Computed values

crystal  space group  functional  mean net atomic charge of Ca from Bader analysis [e]  mean net atomic charge of Mg from Bader analysis [e]  mean net atomic charge of Au from Bader analysis [e]  mean net atomic charge of Zn from Bader analysis [e]
Ca2MgAu4Zn3  P-4m2, No. 115  r²SCAN  1.47  1.53  -1.25  0.18